Calculations on Sr2Au2Sn3 (Cmcm) with r2SCAN yield an Au 5d orbital occupancy per atom of 9.7, a barycentre of the filled part of the Au 5d band referenced to the Fermi energy of -4.51 eV, a Sn 5s orbital occupancy per atom of 1.6, a barycentre of the filled part of the Sn 5s band referenced to the Fermi energy of -7.37 eV, a Sn 5p orbital occupancy per atom of 3.3 and a barycentre of the filled part of the Sn 5p band referenced to the Fermi energy of -2.43 eV.

Calculations on Ba3Mg8Zn3 (Immm) with r2SCAN yield an unscreened Drude plasma energy of 3.14 eV, a lowest of the three principal unscreened plasma energies of 3.02 eV, a lowest volume plasmon energy Ep of 9.54 eV, a −ε1/ε2 at 633 nm of 0.77, a fraction of incident sunlight absorbed by an opaque specimen of 32 % and a visible light transmission (VLT) through a 10 nm film of 33 %.

Calculations on MnFe5(PO4)6 (P1) with r2SCAN+U yield a stiffness coefficient c45 of -6.3 GPa, a stiffness coefficient c46 of 7.1 GPa and a stiffness coefficient c56 of 18.2 GPa.

Calculations on BiSn4TeSe2 (P2/m) with r2SCAN+rVV10 yield a ΔHf of -0.2 eV/atom.

With r2SCAN, we obtain for Al3 Rh1 Sc2 Si2 Y1 (Amm2, No. 38) a modulus of rigidity of 83.9 GPa, a Young's modulus E of 202 GPa, a Poisson's ratio of 0.20, a mass per unit volume of 4.36 g/cm^3, an inverse volume compressibility of 113 GPa and an AU of 0.20.

Calculations on Ti4Pd3Cu4 (Immm) with r2SCAN (remark: metallic, and in good metals electrons carry most of the heat) yield a Pugh's ratio B/G of 3.41, a longitudinal speed of sound of 5.22 km s⁻¹, a vt of 2.40 km s⁻¹, a vm of 2.70 km s⁻¹, a ΘD of 332 K and a κ_min of 0.95 W m⁻¹ K⁻¹.

Calculations on Rb3KAg2As2 (Pm) with r2SCAN+rVV10 yield a me* along b of 0.23 m_0, an effective electron mass at 4° to the [10−1] direction of 0.57 m_0 and an effective electron mass at 3° to the [101] direction of 0.97 m_0.

With r2SCAN, we obtain for ZrPd5 (Cmmm) a volume-normalized absorption cross section of a small nanosphere in water (400–700 nm) of 11 μm²/μm³ and a volume-normalized absorption cross section of a small nanosphere in water (700–1350 nm) of 4.6 μm²/μm³.

Calculations on Cr2 Cs1 O8 Th1 (P-1, No. 2) with HSE06 yield a magnitude of the largest Cr magnetic moment within atomic spheres of 0.75 μB.

With r2SCAN, we obtain for C4 Pd1 Sc3 (Immm, No. 71) a mean atoms-in-molecules (AIM) charge on Sc of 1.68 e, a mean atoms-in-molecules (AIM) charge on Pd of -0.24 e and a mean atoms-in-molecules (AIM) charge on C of -1.20 e.

Calculations on Ac3 Au1 O6 (P2/m, No. 10) with r2SCAN yield an average Bader volume per Au atom of 19.6 Å3, an average Bader volume per Ac atom of 21.4 Å3 and an average Bader volume per O atom of 14.4 Å3.

With r2SCAN, we obtain for Cd1 F8 Li1 Zn2 (C2/m, No. 12) a saturation magnetic polarisation Js of 0.081 T and a spin polarization ratio at the Fermi level of -99 %.

With r2SCAN, we obtain for LiO3 (Imm2) an effective mass of electrons along the crystallographic a axis of 1.9 m_0, an electron effective mass me* along the c direction of 8.2 m_0 and a me* along b of 10 m_0.

With r2SCAN, we obtain for Ba1 Ca1 Sn1 Zn1 (F-43m, No. 216) an average Bader volume per Ba atom of 28.6 Å3, an average Bader volume per Ca atom of 17.2 Å3, an average Bader volume per Zn atom of 32.5 Å3 and an average Bader volume per Sn atom of 49.4 Å3.

With r2SCAN+rVV10, we obtain for La4 P1 Se1 Te2 (P2/m, No. 10) a mean atomic volume of 31 Å^3/atom.

With r2SCAN, we obtain for Ba1 Cu1 Pd4 Sb2 (R-3m, No. 166) an absorptive part of the interband relative permittivity at 3 eV of 7.7 and an absorptive part of the interband relative permittivity at 5 eV of 6.1.

Calculations on Zr4FeNiAs2 (Pm) with r2SCAN yield a largest sphere-integrated spin magnetic moment of 2.08 μB.

With r2SCAN, we obtain for Cr1 Rh3 Se4 (P-43m, No. 215) a 3d-projected local density of states at the Fermi level per eV per chromium atom of 0.63, a 4d-projected local density of states at the Fermi level per eV per rhodium atom of 0.54 and a 4p-projected local density of states at the Fermi level per eV per selenium atom of 0.30.

With r2SCAN, we obtain for C2 Ga1 In1 Ta4 (P-6m2, No. 187) a stiffness coefficient c11 of 338 GPa, a stiffness coefficient c12 of 104 GPa, a stiffness coefficient c13 of 148 GPa, a stiffness coefficient c33 of 319 GPa and a stiffness coefficient c44 of 136 GPa.

With r2SCAN, we obtain for B3 H12 Th1 (Fm-3c, No. 226) a Th 6d orbital occupancy per atom of 2.1, a barycentre of the filled part of the Th 6d band referenced to the Fermi energy of -6.10 eV, a Th 5f orbital occupancy per atom of 0.6, a barycentre of the filled part of the Th 5f band referenced to the Fermi energy of -3.90 eV, a B 2p orbital occupancy per atom of 2.6 and a barycentre of the filled part of the B 2p band referenced to the Fermi energy of -6.55 eV.

With HSE06, we obtain for Al1 Cl2 Fe1 O2 (Pmm2, No. 25) a magnitude of the largest Fe magnetic moment within atomic spheres of 3.91 μB, a magnitude of the largest Cl magnetic moment within atomic spheres of 0.19 μB and a magnitude of the largest O magnetic moment within atomic spheres of 0.18 μB.

With r2SCAN+U, we obtain for Ba2 F9 Fr1 Ni2 (R3m, No. 160) an effective density of states for holes at T = 300 K of 2.8e+20 cm⁻³, a separation of the two highest valence bands in the VBM spin channel of 0.00 eV and an E_VBM − E_VBM(opposite spin) of 0.19 eV.

With r2SCAN+rVV10, we obtain for Br4 Ga1 Na1 Tl2 (P2/m, No. 10) an n-type DOS effective mass of 0.38 m_0, an effective conduction band density of states (300 K) of 5.8e+18 cm⁻³, an energy separation between the two lowest conduction bands of 0.06 eV, a hole effective mass of 0.37 m_0, an effective hole mass for density of states calculations of 0.37 m_0 and an effective density of states for holes at T = 300 K of 5.6e+18 cm⁻³.

Calculations on Cu1 Ga4 La2 Ni3 (P-4m2, No. 115) with r2SCAN yield a La 5d orbital occupancy per atom of 2.2, a barycentre of the filled part of the La 5d band referenced to the Fermi energy of -2.56 eV, a La 4f orbital occupancy per atom of 0.2, a barycentre of the filled part of the La 4f band referenced to the Fermi energy of -1.67 eV, a Ni 3d orbital occupancy per atom of 8.9 and a barycentre of the filled part of the Ni 3d band referenced to the Fermi energy of -1.76 eV.

Calculations on Al1 Cu1 Ga1 (F-43m, No. 216) with r2SCAN yield a wavelength of the dip in R(λ) of 590 nm and a reflectivity at the bottom of the spectral dip of 37 %.

With r2SCAN+rVV10 shifted to the HSE06 gap, we obtain for Au2 Ca1 S4 Sn1 (I222, No. 23) a refractive index n (λ → ∞) of 2.53, an ε∞ of 6.40, a refractive index at 589 nm of 2.72, an optical anisotropy Δn in the long-wavelength limit of 0.178, a 589 nm birefringence of 0.189 and a photon energy at which the direct absorption coefficient reaches 1 μm⁻¹ of 2.93 eV.

Calculations on La1 O3 Pd1 (Pnma, No. 62) with r2SCAN yield an ε1 at 633 nm of 1.2 and an ε″(633 nm) of 9.3.

Calculations on CaScZrPt2 (I-4m2) with r2SCAN yield a ΔHf of -1.0 eV/atom.

Calculations on C15H11AsOS2 (Cc, No. 9) with r2SCAN+rVV10 yield an O NQCC (absolute value) of 10.6 MHz and a position of the highest-frequency peak in the oxygen NQR spectrum of 2.95 MHz.

With r2SCAN, we obtain for Pd4CuAu4 (I4/mmm) a ΔHf of -0.1 eV/atom.

With r2SCAN, we obtain for As3 O9 Sc1 (Cc, No. 9) a bulk modulus B0 of 39 GPa.

Calculations on As1 Ge2 Ru3 Sc3 (P-62m, No. 189) with r2SCAN yield a reflectivity for light of wavelength 450 nm of 48 %, a reflectivity for light of wavelength 550 nm of 46 %, a reflectivity for light of wavelength 633 nm of 48 % and a reflectivity for light of wavelength 650 nm of 47 %.